## Ti4CN3 (Cmmm, No. 65), biaxially strained by +2% in the (001) plane
LDA (VWN) results
calculated band gap: 0.00 eV

## Sr2TiNbO6 (I4/m)
SevenNet-l3i5 (machine-learned potential) results
volume: 12.9 Å³/atom

## Fe2GaO4 (Imma, No. 74), biaxially strained by -1.2% in the (001) plane
MACE-MPA-0 (machine-learned potential) results
volume: 11.3 Å³/atom

## Cs2HgGeBr6 (P4/mmm, No. 123)
PBEsol results
density of states within about 0.4 eV of the Fermi level: 0.073 states/eV per atom

## W3Mo2 (C2/m), +2% biaxial strain in the (010) plane, other dimensions held
EAM (force field) results
energy relative to the unstrained cell: 25.43 meV/atom
mean in-plane stress, positive in tension: 12.32 GPa

## TiTaW2Co12 (Amm2, No. 38)
r2SCAN results
density of states within about 0.4 eV of the Fermi level: 0.773 states/eV per atom

## rutile WO2 (P42/mnm, No. 136)
LDA (VWN) results
density of states within about 0.2 eV of the Fermi level: 0.266 states/eV per atom

## SnGeSi2O8 (Cmm2, No. 35)
SevenNet-0+D3(BJ) (machine-learned potential) results
volume: 9.4 Å³/atom